Relaxed structures from a DFT study of interstitial Ni at the Ga core of the 90° Shockley partial in GaAs (F-43m)

They can include metastable forms and reference structures, such as a clean host or a free molecule. Learned potentials proposed many of the starting structures, and made any amorphous part.

The defect in the dipole's cell (As288Ga288Ni, charge +3, net moment 1 μB), relaxed in r2SCAN:
577
Lattice="19.6274 -19.6999 0.0151 21.968 19.6999 -0.0305 0 0 16.0337" pbc="T T T"
As 10.982 -10.267 0.017
As 17.97 -10.25 0.008
Ga 20.287 -9.432 0.005
As 20.322 -6.974 0.013
As 27.202 -6.984 0.006
Ga 8.588 -6.157 0.004
Ga 22.64 -6.153 0.009
Ga 29.506 -6.194 0.023
Ga 15.697 -6.142 0.014
As 15.806 -3.679 0.025
As 22.758 -3.694 0.011
As 29.563 -3.74 0.015
Ga 18.173 -2.869 0.022
Ga 25.079 -2.864 0.001
As 18.476 -0.421 0.048
Ga 20.82 0.421 0.012
As 35.452 2.821 -0.005
As 21.132 2.866 0.011
As 14.363 3 0.011
Ga 23.469 3.701 0.002
Ga 16.651 3.758 0.015
As 30.603 6.093 0.026
As 16.713 6.189 0.016
As 23.58 6.155 0.001
Ga 32.941 6.942 -0.007
Ga 19.011 6.992 0.005
Ga 25.911 6.962 0.001
As 12.138 9.429 -0.007
As 19.025 9.437 0.006
As 25.945 9.423 -0.006
Ga 14.437 10.218 0.032
Ga 28.271 10.233 0.002
Ga 21.323 10.258 -0.007
As 21.281 12.713 -0.015
As 28.242 12.701 -0.019
Ga 16.694 13.467 -0.01
Ga 23.582 13.529 -0.023
Ga 30.589 3.608 0.082
As 14.408 12.653 0.071
Ga 31.876 -3.014 0.215
Ga 13.874 0.624 0.281
As 32.438 -0.625 0.72
Ga 11.595 0.664 1.244
As 34.733 -0.619 1.731
As 12.204 -3.568 1.882
Ga 24.316 0.424 1.941
As 10.986 2.969 1.879
Ga 6.481 3.772 1.915
As 21.992 19.274 1.95
As 16.992 -16.819 1.997
Ga 19.291 -15.983 1.995
As 19.174 -13.533 2.001
As 26.048 -13.497 1.978
Ga 14.473 -12.752 2.009
Ga 21.474 -12.708 1.996
As 14.468 -10.268 2.008
As 21.44 -10.257 2.005
As 28.309 -10.249 1.997
Ga 30.619 -9.496 2.007
Ga 9.814 -9.419 2.023
Ga 16.8 -9.437 2.014
Ga 23.741 -9.431 2.006
As 30.608 -7.073 2.013
As 16.837 -6.966 2.027
As 23.769 -6.981 2.01
As 9.827 -6.92 2.004
Ga 19.175 -6.155 2.02
Ga 26.072 -6.171 2.007
Ga 12.169 -6.068 1.957
As 4.997 -3.71 1.996
As 19.295 -3.694 2.031
As 26.163 -3.717 2.004
Ga 35.11 -3.037 2.005
Ga 7.303 -2.857 2.011
Ga 21.636 -2.862 2.013
Ga 28.468 -2.933 2.016
Ga 14.649 -2.823 2.013
As 28.787 -0.478 1.95
As 6.858 -0.408 1.977
As 21.953 -0.414 2
Ga 4.516 0.44 1.955
Ga 39.291 0.43 1.95
As 4.232 2.886 1.964
As 17.701 2.87 2.026
As 24.632 2.868 1.994
Ga 34.159 3.565 2.001
Ga 20.018 3.697 2.018
Ga 27.009 3.661 1.999
Ga 13.228 3.86 1.97
As 27.087 6.129 1.999
As 34.105 6.065 1.989
As 20.124 6.15 2.011
As 13.279 6.266 2.008
Ga 29.436 6.925 2.036
Ga 8.704 7.026 1.953
Ga 15.589 7.002 2.018
Ga 22.436 6.979 2.006
As 15.588 9.432 2.031
As 22.469 9.435 2
As 29.461 9.413 2.007
Ga 17.88 10.247 2.011
Ga 24.784 10.251 1.996
As 17.838 12.692 2.006
As 24.752 12.712 1.986
Ga 20.123 13.523 1.991
Ga 27.067 13.528 1.983
As 20.012 15.977 1.975
Ga 22.291 16.813 1.965
Ga 32.894 -6.296 2.118
As 15.09 -0.396 2.134
Ga 17.428 0.422 2.084
As 31.712 2.765 2.135
As 32.856 -3.867 2.241
Ga 31.034 0.392 2.45
As 11.461 -0.363 3.629
As 38.093 -0.43 3.895
Ga 27.639 0.4 3.905
Ga 35.701 0.413 3.867
Ga 7.894 0.675 3.864
Ga 9.909 3.82 3.897
As 20.451 -16.823 3.998
Ga 22.731 -15.98 3.991
As 15.681 -13.545 4.007
As 22.621 -13.537 4.002
Ga 18 -12.718 4.005
Ga 24.907 -12.712 3.998
As 10.982 -10.278 4.02
As 17.972 -10.259 4.012
As 24.869 -10.272 4.007
Ga 27.161 -9.468 4.003
Ga 13.303 -9.405 4.004
Ga 20.289 -9.44 4.01
As 20.325 -6.983 4.017
As 27.158 -7.039 4.011
As 13.322 -6.911 3.988
Ga 29.468 -6.33 4.016
Ga 22.639 -6.156 4.013
Ga 8.67 -6.07 4.018
Ga 15.678 -6.12 4.03
As 29.459 -3.918 4.004
As 36.244 -3.766 4.028
As 22.754 -3.701 4.012
As 15.765 -3.649 4.048
As 8.652 -3.509 4.004
Ga 3.789 -2.903 3.994
Ga 18.152 -2.855 4.033
Ga 25.07 -2.877 4.005
Ga 11.144 -2.801 3.953
As 3.466 -0.442 3.964
As 25.336 -0.425 3.98
Ga 1.135 0.426 3.977
Ga 20.853 0.422 4.034
As 28.148 2.821 4.026
As 14.264 2.914 3.981
As 21.148 2.869 4.015
As 35.425 2.854 3.987
As 7.616 3.042 3.951
Ga 16.591 3.701 4.023
Ga 23.486 3.699 4.002
Ga 37.761 3.698 3.965
As 9.858 6.243 3.952
As 16.681 6.151 4.024
As 23.594 6.159 4.004
Ga 32.941 6.927 4.002
Ga 12.15 7.04 4.011
Ga 18.988 6.966 4.014
Ga 25.927 6.975 4.001
As 19.015 9.416 4.01
As 25.968 9.445 3.997
As 12.134 9.459 4.016
Ga 14.447 10.205 4.043
Ga 21.314 10.247 4.005
Ga 28.3 10.273 4.003
As 21.275 12.703 3.996
As 28.298 12.765 3.986
Ga 16.695 13.485 4.018
Ga 23.576 13.52 3.988
As 23.461 15.977 3.972
Ga 18.859 16.818 3.972
As 18.488 -0.409 4.098
Ga 13.958 0.472 4.125
Ga 30.571 3.6 4.13
As 30.597 6.086 4.068
As 14.427 12.631 4.081
Ga 31.668 -3.043 4.244
Ni 9.337 -0.879 4.707
As 31.15 -0.64 4.771
As 28.846 -0.625 5.763
Ga 10.668 0.71 5.757
As 34.783 -0.482 5.915
Ga 4.614 0.431 5.913
Ga 39.257 0.423 5.91
As 21.989 19.278 5.935
As 16.972 -16.824 6.002
Ga 19.28 -15.991 6.001
As 19.165 -13.539 6.011
As 26.061 -13.502 6.008
Ga 14.51 -12.708 6.012
Ga 21.468 -12.717 6.01
As 21.432 -10.265 6.016
As 14.485 -10.239 6.005
As 28.315 -10.248 6.005
Ga 30.616 -9.469 6.037
Ga 9.816 -9.425 6.023
Ga 16.815 -9.428 6.015
Ga 23.732 -9.442 6.01
As 16.851 -6.966 6.018
As 23.755 -6.994 6.018
As 30.606 -7.045 6.043
As 9.829 -6.926 6.027
Ga 19.185 -6.154 6.02
Ga 26.058 -6.2 6.016
Ga 12.174 -6.089 6.014
As 26.123 -3.756 6.017
As 5.003 -3.717 5.998
As 19.306 -3.698 6.023
As 12.221 -3.593 6.022
Ga 28.423 -3.028 5.989
Ga 7.327 -2.917 6.024
Ga 21.645 -2.866 6.019
Ga 35.083 -2.944 6.014
As 7.051 -0.454 5.972
As 21.963 -0.419 6.03
Ga 24.291 0.435 6.005
As 4.265 2.875 5.968
As 17.69 2.87 6.03
As 24.615 2.877 6.014
As 10.969 3.061 5.956
Ga 20.017 3.691 6.015
Ga 26.975 3.689 6.003
Ga 34.24 3.683 6.03
Ga 6.51 3.765 6.015
Ga 13.299 3.788 6.017
As 20.125 6.148 6.016
As 27.076 6.149 6.013
As 34.158 6.144 6.004
As 13.271 6.214 6.012
Ga 8.717 7.021 5.97
Ga 15.578 6.988 6.033
Ga 22.439 6.973 6.008
Ga 29.42 6.954 6.045
As 15.584 9.421 6.047
As 22.472 9.431 6.006
As 29.455 9.432 6.016
Ga 17.881 10.231 6.015
Ga 24.788 10.246 6.002
As 17.847 12.673 6.01
As 24.756 12.708 5.991
Ga 20.125 13.529 5.998
Ga 27.071 13.52 5.99
As 20.015 15.986 5.98
Ga 22.296 16.819 5.975
Ga 32.903 -6.285 6.095
Ga 14.628 -2.794 6.071
Ga 17.294 0.432 6.087
As 31.913 2.819 6.147
As 32.87 -3.854 6.172
As 14.864 -0.333 6.234
Ga 32.555 0.439 6.453
As 10.234 -0.449 7.854
As 25.494 -0.423 7.945
As 38.236 -0.439 7.944
Ga 27.892 0.413 7.899
Ga 35.936 0.389 7.869
As 20.455 -16.826 7.997
Ga 22.741 -15.995 7.999
As 15.683 -13.534 8.019
As 22.635 -13.541 8.005
Ga 18.001 -12.709 8.018
Ga 24.911 -12.679 8.006
As 10.982 -10.268 8.033
As 17.969 -10.25 8.023
As 24.884 -10.238 8.013
Ga 13.313 -9.431 8.016
Ga 20.287 -9.432 8.021
Ga 27.184 -9.428 8.009
As 13.352 -6.953 8.001
As 20.321 -6.974 8.028
As 27.202 -6.984 8.021
Ga 8.6 -6.167 8.037
Ga 22.639 -6.152 8.024
Ga 29.506 -6.194 8.04
Ga 15.7 -6.146 8.026
As 36.234 -3.791 8.001
As 8.525 -3.705 8.043
As 15.818 -3.684 8.028
As 22.757 -3.693 8.026
As 29.562 -3.74 8.032
Ga 3.828 -2.88 8.01
Ga 10.85 -2.866 7.961
Ga 18.181 -2.869 8.031
Ga 25.078 -2.864 8.016
As 3.572 -0.412 7.973
As 18.491 -0.421 8.038
Ga 1.174 0.424 7.963
Ga 20.83 0.424 8.014
As 35.453 2.823 8.011
As 7.65 2.897 7.99
As 21.136 2.869 8.024
As 28.184 2.85 7.983
As 14.381 3.014 8.043
Ga 23.472 3.704 8.016
Ga 37.763 3.71 7.991
Ga 9.871 3.838 7.996
Ga 16.666 3.77 8.04
As 30.603 6.093 8.043
As 16.721 6.2 8.036
As 23.582 6.157 8.018
As 9.848 6.251 7.982
Ga 32.94 6.942 8.009
Ga 12.152 7.015 8.017
Ga 19.018 7 8.024
Ga 25.913 6.964 8.018
As 12.14 9.436 8.015
As 19.032 9.444 8.023
As 25.948 9.426 8.012
Ga 28.273 10.236 8.022
Ga 21.33 10.267 8.011
As 21.29 12.723 8.002
As 28.248 12.705 8.004
Ga 16.696 13.469 8.007
Ga 23.593 13.54 7.996
As 23.489 16.001 7.979
Ga 18.856 16.798 7.986
Ga 7.95 0.442 8.057
Ga 30.588 3.608 8.098
Ga 14.44 10.221 8.052
As 14.41 12.656 8.089
Ga 31.874 -3.014 8.232
Ga 13.903 0.639 8.345
As 32.434 -0.626 8.737
Ga 11.69 0.658 9.435
As 34.73 -0.618 9.746
As 12.25 -3.594 9.917
Ga 39.304 0.433 9.95
As 10.992 2.969 9.946
As 22.013 19.278 9.936
As 16.997 -16.817 10.008
Ga 19.297 -15.983 10.007
As 19.176 -13.533 10.014
As 26.053 -13.499 10
Ga 14.472 -12.752 10.025
Ga 21.477 -12.711 10.009
As 14.467 -10.268 10.026
As 21.441 -10.258 10.018
As 28.308 -10.236 10.014
Ga 30.619 -9.49 10.029
Ga 9.818 -9.423 10.044
Ga 16.8 -9.436 10.03
Ga 23.741 -9.431 10.02
As 30.608 -7.069 10.031
As 16.837 -6.966 10.043
As 23.767 -6.98 10.025
As 9.834 -6.93 10.034
Ga 19.175 -6.153 10.035
Ga 26.071 -6.17 10.022
Ga 12.181 -6.085 9.982
As 5.026 -3.691 10.025
As 19.297 -3.692 10.045
As 26.161 -3.715 10.021
Ga 35.109 -3.036 10.02
Ga 21.637 -2.86 10.028
Ga 28.466 -2.933 10.032
Ga 14.688 -2.825 10.025
As 28.784 -0.477 9.967
As 21.953 -0.412 10.011
Ga 4.64 0.433 10.026
Ga 24.315 0.424 9.955
As 4.248 2.874 9.995
As 17.721 2.875 10.043
As 24.633 2.868 10.01
Ga 34.158 3.566 10.017
Ga 20.03 3.703 10.035
Ga 27.009 3.661 10.015
Ga 6.493 3.766 9.963
Ga 13.236 3.86 10.008
As 27.087 6.129 10.016
As 34.104 6.065 10.005
As 20.132 6.156 10.028
As 13.285 6.268 10.036
Ga 8.7 7.043 9.979
Ga 15.594 7.006 10.04
Ga 22.442 6.985 10.023
As 15.591 9.435 10.05
As 22.475 9.442 10.017
As 29.463 9.413 10.026
Ga 17.883 10.25 10.028
Ga 24.79 10.259 10.014
As 17.841 12.695 10.023
As 24.763 12.722 10.004
Ga 20.126 13.527 10.007
Ga 27.079 13.543 10.008
As 20.017 15.981 9.989
Ga 22.297 16.817 9.978
Ga 32.894 -6.294 10.136
Ga 7.342 -2.837 10.066
As 7.024 -0.371 10.144
As 15.185 -0.408 10.132
Ga 17.488 0.424 10.085
Ga 29.436 6.925 10.054
As 31.71 2.765 10.151
As 32.856 -3.866 10.258
Ga 31.031 0.393 10.467
As 11.699 -0.374 11.723
As 38.095 -0.429 11.895
Ga 27.636 0.4 11.923
Ga 35.703 0.414 11.877
As 20.444 -16.822 12.012
Ga 22.725 -15.979 12.008
As 15.681 -13.545 12.022
As 22.619 -13.535 12.016
Ga 18 -12.716 12.018
Ga 24.904 -12.708 12.014
As 10.984 -10.281 12.041
As 17.971 -10.257 12.028
As 24.866 -10.268 12.023
Ga 27.156 -9.461 12.021
Ga 13.305 -9.408 12.025
Ga 20.289 -9.438 12.024
As 20.323 -6.981 12.033
As 27.156 -7.033 12.028
As 13.327 -6.916 12.015
Ga 29.467 -6.327 12.034
Ga 22.638 -6.154 12.029
Ga 8.667 -6.054 12.036
Ga 15.681 -6.122 12.049
As 29.458 -3.915 12.021
As 36.243 -3.765 12.042
As 22.751 -3.698 12.03
As 8.687 -3.539 12.031
Ga 3.784 -2.894 12.012
Ga 25.068 -2.876 12.022
Ga 11.146 -2.79 11.956
As 3.447 -0.436 11.967
As 25.331 -0.424 11.999
Ga 1.126 0.426 11.973
As 28.146 2.821 12.043
As 14.29 2.889 11.995
As 21.154 2.87 12.033
As 35.425 2.855 12.001
As 7.61 3.017 11.986
Ga 16.597 3.7 12.039
Ga 23.489 3.699 12.02
Ga 37.761 3.698 11.978
Ga 9.883 3.852 11.951
As 16.688 6.149 12.042
As 23.596 6.159 12.021
As 9.854 6.268 11.97
Ga 32.942 6.926 12.02
Ga 12.149 7.044 12.034
Ga 18.991 6.967 12.031
Ga 25.927 6.975 12.018
As 19.017 9.417 12.027
As 25.969 9.445 12.014
As 12.136 9.463 12.035
Ga 21.315 10.248 12.021
Ga 28.299 10.274 12.021
As 21.276 12.704 12.012
As 28.302 12.761 12.006
Ga 16.696 13.487 12.034
Ga 23.575 13.522 12.004
As 23.459 15.979 11.987
Ga 18.858 16.819 11.984
As 15.776 -3.652 12.071
Ga 18.16 -2.853 12.052
As 18.512 -0.409 12.118
Ga 14.04 0.432 12.118
Ga 20.866 0.421 12.054
Ga 30.571 3.6 12.147
As 30.597 6.085 12.086
Ga 14.448 10.208 12.062
As 14.428 12.633 12.098
Ga 8.031 0.627 12.178
Ga 31.668 -3.041 12.261
As 31.15 -0.639 12.788
Ga 10.389 0.646 13.473
As 28.846 -0.624 13.781
As 34.789 -0.48 13.929
Ga 39.243 0.421 13.916
As 10.948 2.976 13.943
As 21.965 19.276 13.93
As 16.964 -16.825 14.017
Ga 19.27 -15.989 14.014
As 19.161 -13.537 14.026
As 26.05 -13.493 14.025
Ga 14.511 -12.709 14.03
Ga 21.463 -12.713 14.022
As 21.43 -10.262 14.031
As 14.486 -10.24 14.026
As 28.31 -10.239 14.023
Ga 9.816 -9.423 14.042
Ga 16.816 -9.427 14.034
Ga 23.73 -9.439 14.026
As 16.851 -6.964 14.04
As 23.753 -6.992 14.035
As 9.827 -6.928 14.04
Ga 19.185 -6.152 14.04
Ga 26.057 -6.199 14.035
Ga 12.169 -6.077 14.033
As 26.123 -3.755 14.035
As 4.998 -3.715 14.009
As 19.304 -3.696 14.047
As 12.22 -3.58 14.035
Ga 28.423 -3.027 14.007
Ga 7.309 -2.862 14.002
Ga 21.644 -2.865 14.04
Ga 35.085 -2.943 14.029
As 6.795 -0.427 14
Ga 4.488 0.44 13.972
Ga 24.288 0.434 14.028
As 4.239 2.889 13.993
As 17.697 2.867 14.046
As 24.615 2.876 14.033
Ga 13.26 3.745 14.009
Ga 20.019 3.691 14.034
Ga 26.975 3.688 14.021
Ga 34.242 3.682 14.046
Ga 6.494 3.774 14.013
As 20.126 6.147 14.034
As 27.076 6.148 14.03
As 34.16 6.143 14.022
As 13.264 6.183 14.022
Ga 8.706 7.033 13.985
Ga 15.567 6.974 14.045
Ga 22.439 6.972 14.025
As 22.471 9.43 14.023
As 29.456 9.43 14.033
Ga 17.876 10.225 14.031
Ga 24.786 10.244 14.017
As 17.843 12.668 14.026
As 24.752 12.706 14.007
Ga 20.12 13.525 14.013
Ga 27.066 13.523 14.001
As 20.006 15.982 13.995
Ga 22.284 16.817 13.986
Ga 30.614 -9.467 14.053
As 30.606 -7.042 14.06
Ga 32.904 -6.283 14.112
Ga 14.633 -2.791 14.091
As 21.96 -0.418 14.059
Ga 17.32 0.427 14.111
Ga 29.421 6.953 14.062
As 15.58 9.411 14.062
As 32.871 -3.852 14.189
As 14.916 -0.339 14.246
As 31.914 2.819 14.164
Ga 32.559 0.439 14.468
As 10.126 -0.419 15.692
Ga 10.806 -2.815 15.936
Ga 27.893 0.414 15.917
Ga 35.939 0.388 15.888
Ga 9.861 3.823 15.948
As 20.434 -16.823 16.015
Ga 22.715 -15.98 16.008
As 15.683 -13.535 16.037
As 22.623 -13.53 16.023
Ga 18.001 -12.709 16.036
Ga 24.903 -12.672 16.019
As 24.881 -10.233 16.031
Ga 13.312 -9.426 16.034
Ga 27.182 -9.428 16.029
As 13.349 -6.946 16.02
As 36.233 -3.793 16.017
As 8.497 -3.693 16.028
Ga 3.797 -2.89 16.014
As 3.431 -0.432 15.989
As 25.495 -0.424 15.964
As 38.239 -0.438 15.963
Ga 1.088 0.42 15.986
Ga 7.854 0.437 15.988
As 7.632 2.899 15.985
As 28.185 2.85 16.001
Ga 37.761 3.708 16.009
As 9.842 6.24 15.983
Ga 12.146 7.006 16.018
As 23.466 15.987 15.993
Ga 18.854 16.798 16.004
